Relaxed structures from a DFT study of interstitial H near the interface of GeO2 on Ge(110)

They can include metastable forms and reference structures, such as a clean host or a free molecule. Learned potentials proposed many of the starting structures, and made any amorphous part.

A periodic cell (Ge254H9O142, net moment 1 μB), relaxed in HSE06:
405
Lattice="11.3532 12.0419 0 -11.3532 12.0419 0 -0.2367 0.3268 27.2834" pbc="T T T"
Ge -8.509 14.097 0.743
Ge 2.78 14.15 0.675
Ge -2.848 18.185 0.749
Ge 2.627 18.237 0.742
Ge -2.835 6.12 0.76
Ge 2.668 6.164 0.809
Ge -8.667 10.079 0.842
Ge -2.921 10.106 0.817
Ge 2.679 10.064 0.812
Ge 8.428 10.119 0.808
Ge 1.351 12.164 0.839
Ge 7.285 16.034 0.832
Ge 1.344 16.133 0.849
Ge -10.003 12.16 0.877
Ge -4.219 12.161 0.938
Ge 7.132 12.179 0.894
Ge -4.051 16.034 0.912
Ge 1.437 4.049 0.974
Ge -4.263 8.097 1.048
Ge -2.664 14.002 0.997
Ge 8.7 14.019 0.955
Ge 1.223 8.122 1.072
Ge 7.082 8.116 1.052
Ge 1.202 20.197 1.058
Ge 4.27 6.111 2.747
Ge -7.058 14.144 2.747
Ge 4.261 14.164 2.686
Ge 4.242 18.151 2.698
Ge -1.435 6.09 2.837
Ge -7.162 10.104 2.834
Ge 4.188 10.108 2.812
Ge -5.727 12.101 2.848
Ge 5.61 12.12 2.802
Ge -5.613 16.143 2.831
Ge 5.725 16.146 2.767
Ge -1.458 18.152 2.829
Ge -1.523 22.187 2.85
Ge -1.511 10.137 2.85
Ge -11.348 12.086 2.929
Ge 0.018 12.082 2.911
Ge 0.017 16.178 2.918
Ge -1.326 2.096 2.968
Ge 0.043 4.12 2.981
Ge -5.709 8.111 2.988
Ge 5.652 8.123 3.002
Ge -1.314 14.131 2.98
Ge -0.107 8.138 3.063
Ge -0.117 20.189 3.056
Ge 2.835 14.146 4.743
Ge -2.875 6.094 4.849
Ge 2.861 6.104 4.813
Ge -4.305 12.127 4.849
Ge 7.027 12.139 4.823
Ge -8.51 14.14 4.777
Ge 7.049 16.144 4.843
Ge 2.856 18.15 4.784
Ge 1.446 4.113 4.948
Ge -8.527 10.105 4.873
Ge -2.886 10.132 4.873
Ge 2.832 10.103 4.863
Ge 8.454 10.145 4.869
Ge -9.92 12.115 4.898
Ge 1.439 12.112 4.882
Ge -2.869 14.132 4.875
Ge 8.473 14.136 4.86
Ge -4.289 16.144 4.886
Ge 1.436 16.162 4.888
Ge -2.877 18.145 4.856
Ge 1.411 20.146 4.941
Ge -4.286 8.109 4.969
Ge 1.417 8.101 4.951
Ge 7.067 8.119 4.981
Ge -5.711 12.136 6.848
Ge 5.633 12.141 6.832
Ge -7.134 14.138 6.821
Ge 4.211 14.143 6.796
Ge 5.642 16.142 6.849
Ge 4.238 18.157 6.833
Ge -1.452 2.098 6.859
Ge -0.025 4.104 6.907
Ge -1.454 6.102 6.87
Ge 4.243 6.114 6.856
Ge -0.031 8.102 6.917
Ge -7.111 10.114 6.87
Ge -1.444 10.116 6.856
Ge 4.241 10.113 6.868
Ge -11.383 12.134 6.871
Ge -0.024 12.128 6.86
Ge -1.441 14.138 6.864
Ge -5.708 16.14 6.877
Ge -0.022 16.149 6.871
Ge -1.452 18.149 6.868
Ge -0.036 20.152 6.907
Ge -1.452 22.167 6.851
Ge -5.696 8.11 6.966
Ge 5.657 8.111 6.976
Ge -8.566 10.117 8.847
Ge 2.788 10.112 8.849
Ge -4.27 12.134 8.821
Ge 7.073 12.136 8.812
Ge -8.573 14.139 8.823
Ge 2.777 14.141 8.806
Ge 2.806 18.158 8.839
Ge 1.378 4.119 8.911
Ge -2.861 6.106 8.899
Ge 2.808 6.112 8.859
Ge 1.374 8.1 8.911
Ge -2.867 10.113 8.863
Ge 8.481 10.118 8.859
Ge -9.986 12.129 8.88
Ge 1.371 12.124 8.87
Ge -2.856 14.144 8.859
Ge 8.489 14.145 8.856
Ge -4.28 16.145 8.868
Ge 7.066 16.146 8.851
Ge 1.378 16.164 8.881
Ge -2.857 18.15 8.9
Ge 1.374 20.148 8.896
Ge -4.283 8.104 8.971
Ge 7.072 8.106 8.976
Ge -7.115 10.11 10.814
Ge 4.235 10.105 10.821
Ge -5.721 12.124 10.78
Ge 5.621 12.125 10.774
Ge -7.137 14.136 10.804
Ge 4.207 14.138 10.793
Ge -5.728 16.141 10.839
Ge 5.618 16.142 10.827
Ge -1.444 2.133 10.853
Ge -0.04 4.136 10.919
Ge 4.213 6.102 10.878
Ge -0.028 8.109 10.924
Ge -1.458 10.097 10.863
Ge -0.062 12.123 10.868
Ge -1.435 14.173 10.851
Ge -0.035 16.177 10.897
Ge 4.209 18.146 10.862
Ge -0.027 20.157 10.907
Ge -1.459 22.145 10.855
Ge -0.066 24.17 10.877
Ge -1.5 6.121 10.959
Ge -5.716 8.105 10.986
Ge 5.642 8.104 10.994
Ge -1.49 18.165 10.953
Ge -4.194 12.127 12.673
Ge 7.147 12.131 12.667
Ge 2.885 10.145 12.841
Ge -8.458 10.152 12.833
Ge -9.954 12.089 12.834
Ge 1.399 12.09 12.828
Ge -8.581 14.112 12.785
Ge 2.774 14.114 12.786
Ge -2.892 14.173 12.806
Ge 8.447 14.178 12.806
Ge 1.363 4.081 12.933
Ge 2.8 6.101 12.894
Ge 1.44 8.134 12.899
Ge -2.868 10.073 12.86
Ge 8.484 10.086 12.851
Ge -4.405 16.139 12.886
Ge 1.36 16.127 12.917
Ge 6.927 16.141 12.887
Ge 2.794 18.146 12.876
Ge 1.449 20.188 12.871
Ge -2.998 6.111 12.963
Ge -2.98 18.153 12.961
Ge -4.387 8.148 13.093
Ge 6.983 8.148 13.091
Ge -5.503 12.31 14.662
Ge 5.848 12.291 14.668
Ge -1.518 1.948 14.806
Ge -0.054 8.056 14.84
Ge -1.464 10.041 14.849
Ge -7.017 10.39 14.836
Ge 4.339 10.37 14.834
Ge -0.065 12.018 14.784
Ge -1.507 13.994 14.809
Ge -7.17 14.081 14.766
Ge 4.181 14.067 14.777
Ge -0.054 20.121 14.796
Ge -1.466 22.094 14.837
Ge -0.061 24.07 14.795
Ge -0.177 4.005 14.879
Ge -1.483 6.07 14.899
Ge -0.17 16.055 14.875
Ge -5.913 16.176 14.867
Ge 5.419 16.18 14.878
Ge -1.47 18.134 14.902
Ge 4.143 6.232 14.964
Ge 4.111 18.281 14.962
Ge -5.874 8.264 15.189
Ge 5.509 8.26 15.19
O -8.265 10.72 16.043
O -4.342 12.416 16.043
O 7.018 12.362 16.044
H -2.357 10.034 16.091
H 8.999 10.02 16.082
O 3.155 10.684 16.107
O -8.231 13.684 16.139
O 3.107 13.65 16.136
O -4.646 15.957 16.092
O 6.7 15.995 16.097
O 2.989 6.173 16.317
O 0.787 11.948 16.337
O 2.934 18.253 16.296
O 0.774 4.09 16.384
O -2.352 6.268 16.45
O 0.795 8.081 16.403
O -10.58 12.036 16.362
O 0.809 16.078 16.363
O -2.328 18.434 16.443
O 0.788 20.204 16.358
Ge 2.467 12.145 16.749
Ge -8.887 12.183 16.746
Ge -2.92 13.28 16.664
Ge 8.428 13.252 16.658
O -5.275 8.208 16.874
O 6.132 8.216 16.863
H -5.073 11.494 17.148
H 6.319 11.451 17.204
Ge 2.018 7.241 17.287
Ge 1.973 19.335 17.262
O -5.799 10.954 17.522
O 5.63 10.943 17.676
O 9.199 12.044 17.716
O -2.175 12.053 17.718
O -0.277 13.934 17.732
O -0.331 1.959 17.76
Ge -4.494 15.723 17.81
Ge 6.837 15.698 17.805
Ge 0.177 3.596 17.944
O -3.402 14.391 17.933
O 7.915 14.356 17.923
Ge 0.144 15.598 17.902
O 2.913 20.563 18.043
Ge -2.293 5.796 18.122
O 2.952 8.47 18.072
Ge -2.298 17.878 18.093
Ge -5.32 9.423 18.161
Ge 6.093 9.369 18.206
O -1.235 16.541 18.337
O -1.131 4.578 18.512
O -3.84 5.08 18.535
O 1.287 6.29 18.55
O -8.631 12.284 18.458
O 2.68 12.262 18.465
O 5.33 15.216 18.535
O -3.875 17.207 18.47
O 1.171 18.392 18.491
O -5.969 15.232 18.596
O -3.692 9.417 18.805
Ge -0.974 12.724 18.791
Ge 10.377 12.745 18.795
O 7.706 9.287 18.871
O 1.455 3.584 19.115
O -1.989 7.156 19.175
O 1.33 15.675 19.153
O -1.923 19.146 19.237
O 0.098 11.479 19.361
O 3.628 17.269 19.359
O 0.142 23.592 19.37
O 3.774 5.247 19.495
Ge 2.04 5.136 19.627
O 5.068 9.08 19.588
O -6.347 9.223 19.557
Ge 1.902 17.251 19.595
Ge 3.367 8.838 19.722
Ge -8.036 8.91 19.691
Ge -9.542 11.741 19.838
Ge 1.774 11.656 19.82
Ge -3.201 8.171 19.91
Ge 4.594 15.942 19.932
Ge -6.588 15.964 20.049
Ge -3.117 20.151 20.029
O -4.624 7.184 20.142
O 9.829 13.616 20.184
O -1.487 13.661 20.151
O 2.396 10.13 20.351
O -8.972 10.197 20.374
O -4.446 19.113 20.448
O 3.06 19.648 20.803
O 3.145 7.589 20.909
O 3.555 14.992 20.923
O -7.698 15.082 21.036
O -5.205 16.386 21.009
O 5.857 16.528 20.953
O 1.443 5.429 21.237
O 1.88 12.764 21.155
O -9.399 12.858 21.162
O 1.388 17.547 21.224
O 7.464 12.51 21.256
O -3.832 12.754 21.332
Ge -4.962 6.059 21.394
O -2.673 8.877 21.415
O -2.613 20.972 21.49
O 4.612 12.449 21.614
Ge 8.827 13.538 21.575
Ge -2.343 13.599 21.639
O -6.672 12.539 21.7
Ge -4.676 17.904 21.65
Ge 3.276 13.542 21.832
O 8.22 15.135 21.812
Ge -8.02 13.614 21.905
Ge 1.983 6.907 21.992
Ge 1.917 19.034 21.956
O -2.644 15.232 22.086
O 0.57 7.895 22.215
O -5.068 10.382 22.199
O 0.544 20.078 22.169
O -3.512 5.803 22.327
O 6.208 10.265 22.267
Ge 6.15 12.013 22.287
Ge -5.109 12.126 22.33
O -6.146 6.787 22.443
H -0.793 4.811 22.632
O 5.358 6.465 22.624
Ge -3.642 9.515 22.73
O -3.262 17.737 22.669
Ge 7.694 9.488 22.79
O -1.302 12.981 22.886
O 9.814 13.101 22.947
Ge -2.992 4.304 23.033
O -0.056 22.679 23.016
O 0.07 10.523 23.064
O -1.301 4.575 23.419
Ge -2.667 16.288 23.45
O 2.666 6.429 23.523
O 2.881 13.883 23.494
O 2.63 18.609 23.491
Ge 0.283 8.899 23.604
O -2.759 10.713 23.593
O -8.471 13.928 23.558
Ge 0.221 21.063 23.564
O 8.499 10.743 23.659
Ge -1.223 11.487 23.734
Ge 10.012 11.577 23.745
O -4.141 8.28 23.829
O 7.246 8.215 23.871
O 6.324 12.746 23.866
O -4.903 12.75 23.946
Ge -5.656 7.436 23.968
Ge 5.772 7.314 24.075
O -1.083 16.553 24.125
O 4.581 15.889 24.301
O -6.628 15.757 24.386
O -1.2 20.486 24.436
O -1.169 8.37 24.451
O 7.465 15.915 24.458
O 4.475 8.37 24.601
O -6.913 8.491 24.584
O 1.615 8.702 24.734
Ge 3.08 15.101 24.733
O -3.785 15.789 24.693
O 1.567 20.894 24.693
O 1.781 16.276 24.769
Ge -8.158 15.049 24.869
Ge 2.075 7.014 25.046
H -7.291 12.248 25.021
Ge 2.039 19.215 25.005
O 2.002 4.256 25.096
O -5.337 6.2 25.13
H 3.99 12.272 25.064
Ge 5.966 16.512 25.144
O 0.207 14.164 25.164
Ge 0.112 15.916 25.22
O 0.391 2.121 25.266
Ge -5.819 12.174 25.334
Ge 5.473 12.174 25.3
Ge -5.303 16.437 25.274
O -5.227 18.174 25.29
Ge 0.239 3.912 25.352
O -0.926 11.656 25.431
O 10.401 11.711 25.424
O 0.463 6.358 25.467
O 0.47 18.507 25.463
O 5.988 10.511 25.597
O -5.31 10.516 25.666
Ge -0.873 7.438 25.903
Ge -0.886 19.556 25.886
Ge 4.777 9.336 26.034
Ge -6.554 9.36 26.064
O 3.256 14.361 26.312
Ge -0.451 1.059 26.373
O -2.241 6.535 26.448
O 3.101 6.78 26.427
Ge -0.49 13.08 26.36
O -7.986 14.23 26.413
O -2.24 18.636 26.45
O 3.071 18.891 26.37
O 3.401 10.244 26.594
O -7.919 10.273 26.64
O 6.032 13.032 26.705
O -5.307 13.033 26.752
O -1.966 13.914 26.821
O 9.415 13.949 26.791
O 5.853 16.105 26.819
H -2.269 10.397 26.865
H 9.081 10.401 26.857
O -5.525 16.07 26.95
O -0.192 16.309 26.905
O -0.125 4.197 27.087
O -5.885 8.255 27.209
O 5.447 8.291 27.231
O -0.365 8.512 27.175
O -0.379 20.636 27.159

A periodic cell (Ge254H9O142, charge -1), relaxed in HSE06:
405
Lattice="11.3532 12.0419 0 -11.3532 12.0419 0 -0.2367 0.3268 27.2834" pbc="T T T"
Ge -8.496 14.072 0.711
Ge 2.771 14.135 0.678
Ge 2.628 18.227 0.743
Ge 1.403 3.997 0.831
Ge -2.823 6.129 0.765
Ge 2.643 6.126 0.762
Ge 2.668 10.035 0.824
Ge -2.917 10.097 0.821
Ge 8.422 10.123 0.821
Ge 1.347 12.145 0.83
Ge 7.329 16.019 0.759
Ge -2.83 18.196 0.772
Ge -8.636 10.05 0.881
Ge -9.961 12.111 0.939
Ge -4.208 12.155 0.943
Ge 7.121 12.178 0.942
Ge 8.737 13.987 0.919
Ge -4.044 16.053 0.917
Ge 1.341 16.126 0.857
Ge -2.67 14.009 1.004
Ge -4.263 8.09 1.055
Ge 1.203 8.091 1.058
Ge 7.087 8.114 1.067
Ge 1.215 20.187 1.078
Ge 4.244 6.098 2.72
Ge -7.071 14.139 2.736
Ge 4.265 14.155 2.683
Ge 5.75 16.126 2.712
Ge 4.256 18.134 2.688
Ge -1.418 6.07 2.833
Ge 4.184 10.102 2.82
Ge -5.728 12.103 2.848
Ge 5.611 12.111 2.844
Ge -5.624 16.139 2.827
Ge -1.445 18.151 2.846
Ge 0.078 4.105 2.91
Ge -7.141 10.09 2.859
Ge -1.506 10.124 2.852
Ge 0.016 12.077 2.906
Ge 0.022 16.174 2.929
Ge -1.518 22.187 2.859
Ge -1.311 2.091 2.952
Ge -5.701 8.098 2.998
Ge 5.634 8.107 3.001
Ge -11.334 12.077 2.961
Ge -1.314 14.129 2.984
Ge -0.101 8.126 3.063
Ge -0.111 20.188 3.07
Ge 2.84 14.14 4.741
Ge -2.864 6.077 4.84
Ge 2.86 6.092 4.803
Ge -4.302 12.121 4.847
Ge 7.033 12.135 4.849
Ge -8.506 14.137 4.777
Ge 8.485 14.13 4.846
Ge 7.052 16.133 4.814
Ge 2.866 18.141 4.778
Ge 1.437 4.104 4.914
Ge -8.522 10.102 4.885
Ge -2.884 10.125 4.871
Ge 2.829 10.096 4.868
Ge 8.452 10.135 4.873
Ge -9.915 12.112 4.925
Ge 1.44 12.107 4.878
Ge -2.87 14.129 4.877
Ge -4.294 16.139 4.88
Ge 1.443 16.156 4.894
Ge -2.881 18.14 4.86
Ge 1.422 20.139 4.947
Ge -4.273 8.093 4.97
Ge 1.418 8.09 4.952
Ge 7.058 8.111 4.978
Ge 4.239 6.106 6.85
Ge -5.709 12.133 6.847
Ge 5.635 12.135 6.849
Ge -7.134 14.133 6.822
Ge 4.214 14.137 6.795
Ge 5.648 16.135 6.83
Ge 4.244 18.15 6.829
Ge -1.451 2.095 6.855
Ge -0.019 4.096 6.889
Ge -1.452 6.09 6.865
Ge -0.032 8.094 6.915
Ge -7.105 10.108 6.876
Ge -1.443 10.11 6.855
Ge 4.24 10.109 6.87
Ge -11.384 12.128 6.887
Ge -0.025 12.124 6.857
Ge -1.441 14.135 6.864
Ge -5.708 16.135 6.876
Ge -0.022 16.146 6.871
Ge -1.452 18.144 6.869
Ge -0.032 20.144 6.909
Ge -1.451 22.159 6.855
Ge -5.689 8.102 6.964
Ge 5.654 8.104 6.975
Ge -8.563 10.114 8.849
Ge 2.786 10.107 8.849
Ge -4.27 12.131 8.821
Ge 7.075 12.131 8.824
Ge -8.572 14.134 8.826
Ge 2.777 14.137 8.803
Ge 7.066 16.141 8.841
Ge 2.81 18.154 8.836
Ge 1.377 4.113 8.901
Ge -2.859 6.1 8.893
Ge 2.807 6.107 8.855
Ge 1.372 8.095 8.91
Ge -2.866 10.109 8.861
Ge 8.482 10.111 8.863
Ge -9.986 12.125 8.892
Ge 1.369 12.121 8.868
Ge -2.856 14.14 8.859
Ge 8.49 14.141 8.854
Ge -4.281 16.141 8.868
Ge 1.38 16.161 8.88
Ge -2.858 18.146 8.899
Ge 1.376 20.144 8.898
Ge -4.281 8.098 8.971
Ge 7.07 8.101 8.976
Ge -7.115 10.108 10.815
Ge 4.232 10.101 10.821
Ge -5.722 12.123 10.781
Ge 5.62 12.121 10.782
Ge -7.141 14.133 10.81
Ge 4.207 14.134 10.79
Ge -5.731 16.138 10.839
Ge 5.619 16.139 10.819
Ge -1.448 2.13 10.856
Ge -0.041 4.131 10.911
Ge 4.209 6.098 10.876
Ge -0.03 8.106 10.922
Ge -1.46 10.094 10.862
Ge -0.063 12.12 10.868
Ge -1.436 14.17 10.851
Ge -0.035 16.174 10.893
Ge 4.21 18.143 10.86
Ge -0.026 20.155 10.907
Ge -1.459 22.142 10.86
Ge -0.066 24.168 10.888
Ge -1.501 6.117 10.952
Ge -5.715 8.104 10.987
Ge 5.639 8.1 10.993
Ge -1.49 18.163 10.95
Ge -4.194 12.127 12.673
Ge 7.144 12.13 12.677
Ge 2.887 10.14 12.843
Ge -8.453 10.154 12.836
Ge -9.955 12.086 12.845
Ge 1.399 12.084 12.828
Ge -8.584 14.111 12.794
Ge 2.772 14.108 12.78
Ge -2.892 14.174 12.806
Ge 8.444 14.177 12.812
Ge 1.352 4.077 12.931
Ge 2.79 6.095 12.888
Ge 1.435 8.132 12.899
Ge -2.87 10.072 12.86
Ge 8.484 10.088 12.857
Ge -4.409 16.139 12.886
Ge 1.359 16.123 12.911
Ge 6.924 16.141 12.883
Ge 2.79 18.142 12.871
Ge 1.453 20.19 12.868
Ge -2.998 6.11 12.954
Ge -2.983 18.152 12.954
Ge -4.388 8.146 13.096
Ge 6.982 8.148 13.09
Ge -5.5 12.319 14.664
Ge 5.851 12.291 14.681
Ge -1.53 1.946 14.82
Ge -0.061 8.056 14.841
Ge -1.468 10.042 14.85
Ge -7.016 10.401 14.843
Ge 4.34 10.37 14.839
Ge -0.066 12.019 14.784
Ge -1.506 13.997 14.807
Ge -7.171 14.085 14.775
Ge 4.178 14.065 14.771
Ge -0.056 20.126 14.785
Ge -1.463 22.1 14.843
Ge -0.059 24.079 14.809
Ge -0.187 4.003 14.881
Ge -1.494 6.069 14.896
Ge -0.17 16.057 14.866
Ge -5.915 16.181 14.87
Ge 5.409 16.18 14.872
Ge -1.468 18.137 14.887
Ge 4.131 6.233 14.956
Ge 4.101 18.284 14.958
Ge -5.888 8.265 15.189
Ge 5.501 8.253 15.182
O -8.302 10.732 16.011
O -4.339 12.436 16.047
H -2.361 10.038 16.092
H 9.006 10.019 16.091
O 3.13 10.686 16.087
O 7.016 12.359 16.062
O 3.098 13.652 16.125
O -4.643 15.973 16.091
O 6.683 15.973 16.093
O -8.21 13.685 16.163
O 2.981 6.191 16.309
O 0.778 11.958 16.342
O 2.931 18.273 16.298
O 0.779 4.074 16.374
O -2.406 6.269 16.42
O 0.79 8.093 16.401
O -10.585 12.077 16.377
O 0.812 16.088 16.352
O -2.329 18.443 16.424
O 0.773 20.209 16.353
Ge 2.46 12.148 16.746
Ge -2.913 13.291 16.669
Ge 8.425 13.251 16.686
Ge -8.888 12.188 16.759
O -5.341 8.188 16.89
O 6.108 8.183 16.86
H -5.096 11.496 17.123
H 6.299 11.433 17.201
Ge 2.013 7.254 17.289
Ge 1.964 19.353 17.262
O -5.842 10.94 17.427
O 5.595 10.908 17.631
O -2.166 12.067 17.725
O -0.273 13.95 17.729
O -0.378 1.986 17.777
O 9.184 12.061 17.77
Ge -4.487 15.741 17.809
Ge 6.811 15.692 17.804
Ge 0.165 3.615 17.941
O -3.39 14.412 17.931
O 7.895 14.358 17.94
Ge 0.148 15.614 17.893
O 2.882 20.597 18.044
Ge -2.332 5.808 18.099
O 2.938 8.487 18.079
Ge -5.377 9.437 18.147
Ge -2.29 17.898 18.077
Ge 6.073 9.347 18.193
O -1.23 16.56 18.324
O -1.144 4.614 18.463
O -3.87 5.078 18.524
O 1.28 6.296 18.54
O -8.621 12.265 18.469
O 2.692 12.272 18.458
O 5.298 15.212 18.528
O -3.866 17.228 18.462
O 1.161 18.405 18.485
O -5.958 15.245 18.596
O 7.7 9.301 18.824
O -3.744 9.462 18.771
Ge -0.961 12.739 18.796
Ge 10.357 12.785 18.847
O 1.45 3.598 19.101
O -2.053 7.187 19.125
O 1.335 15.693 19.141
O -1.902 19.179 19.202
O 3.625 17.295 19.349
O 0.119 11.498 19.361
O 0.14 23.633 19.383
O 3.775 5.26 19.458
Ge 2.04 5.147 19.623
O 5.069 9.055 19.587
O -6.404 9.319 19.551
Ge 1.899 17.271 19.593
Ge 3.363 8.833 19.734
Ge -8.081 8.949 19.696
Ge 1.795 11.671 19.824
Ge -3.275 8.187 19.861
Ge -9.548 11.777 19.863
Ge 4.569 15.95 19.923
O -4.743 7.236 20.002
Ge -6.584 15.992 20.041
Ge -3.091 20.191 19.995
O 9.854 13.64 20.249
O -1.472 13.675 20.155
O -9.019 10.218 20.404
O 2.426 10.152 20.358
O -4.408 19.145 20.43
O 3.012 19.661 20.777
O 3.133 7.592 20.92
O 3.498 15.051 20.925
O 5.843 16.548 20.93
O -7.694 15.122 21.036
O -5.19 16.421 20.983
O 1.46 5.431 21.229
O 1.906 12.776 21.158
O -9.386 12.902 21.174
O 1.377 17.555 21.221
Ge -5.059 6.131 21.29
O -3.829 12.795 21.33
O -2.733 8.887 21.359
O -2.583 21.056 21.425
O 7.436 13.135 21.484
Ge -2.336 13.628 21.642
Ge -4.659 17.936 21.628
O -6.657 12.586 21.669
O 4.664 12.601 21.694
Ge 9.009 13.838 21.733
O -2.366 3.505 21.934
Ge 3.262 13.603 21.856
Ge -8.003 13.657 21.921
Ge 1.957 6.906 22.002
Ge 1.897 19.043 21.959
O -3.576 6.014 22.147
O 6.349 10.54 22.112
O -2.622 15.27 22.069
O 0.583 7.949 22.202
O -5.083 10.413 22.174
O 0.518 20.072 22.186
Ge -5.109 12.155 22.32
O -6.207 6.874 22.374
Ge 6.228 12.269 22.38
O 5.363 6.503 22.582
Ge -3.658 9.534 22.695
Ge 7.72 9.624 22.701
O -3.253 17.77 22.66
O -1.303 13.018 22.896
O -0.026 22.692 22.994
Ge -2.865 4.725 23.059
O 0.094 10.572 23.055
O 9.944 13.183 23.052
Ge -2.657 16.318 23.439
O 2.641 6.424 23.532
O -2.756 10.743 23.521
O 2.807 13.929 23.504
O 2.619 18.618 23.489
Ge 0.311 8.944 23.601
O 8.542 10.841 23.604
O -8.404 13.942 23.582
Ge 0.224 21.082 23.571
O -1.576 5.643 23.739
O 7.211 8.34 23.739
Ge -1.221 11.505 23.718
O -4.173 8.329 23.818
Ge 10.082 11.614 23.763
Ge -5.684 7.475 23.913
O -4.905 12.756 23.943
Ge 5.794 7.369 24.017
O 6.315 12.821 24.031
H -0.896 5.011 24.065
O -1.076 16.58 24.124
O 7.373 15.981 24.169
O 4.536 15.916 24.274
O -6.598 15.79 24.391
O -1.141 8.492 24.485
O -1.201 20.525 24.453
O 4.489 8.39 24.581
O -6.93 8.518 24.578
O 1.663 8.744 24.704
Ge 3.054 15.133 24.746
O -3.764 15.813 24.686
O 1.572 20.905 24.693
O 1.764 16.314 24.811
Ge -8.114 15.057 24.919
H -7.28 12.233 25.04
Ge 5.97 16.537 25.035
Ge 2.037 19.224 25.008
O -5.376 6.226 25.061
Ge 2.076 7.047 25.051
H 3.929 12.239 25.074
Ge 0.214 3.725 25.187
O 2.036 4.206 25.216
O 0.204 14.186 25.183
Ge 0.094 15.938 25.241
O -5.14 18.232 25.216
Ge -5.806 12.176 25.34
Ge -5.276 16.494 25.253
O 0.615 1.941 25.42
O -0.959 11.676 25.421
Ge 5.402 12.167 25.38
O -0.896 23.658 25.45
O 0.463 18.534 25.476
O 0.494 6.434 25.551
O 5.973 10.514 25.616
O -5.297 10.517 25.684
Ge -0.886 7.469 25.883
Ge -0.883 19.594 25.902
Ge 4.781 9.312 26.045
Ge -6.543 9.359 26.068
O 3.254 14.384 26.317
Ge -0.377 0.946 26.426
O 3.129 6.837 26.423
Ge -0.5 13.084 26.36
O -7.857 14.206 26.447
O 3.069 18.893 26.372
O -2.272 6.605 26.452
O -2.236 18.673 26.467
O 3.412 10.219 26.622
O -7.903 10.264 26.669
O -5.246 13.041 26.738
O 5.95 16.081 26.705
O 5.865 12.984 26.843
O 9.448 13.81 26.79
O -1.964 13.931 26.833
H -2.269 10.393 26.867
H 9.068 10.411 26.865
O -5.505 16.158 26.935
O -0.211 16.331 26.925
O -0.145 4.103 26.988
O -5.874 8.242 27.203
O 5.482 8.26 27.217
O -0.403 8.532 27.198
O -0.363 20.662 27.178
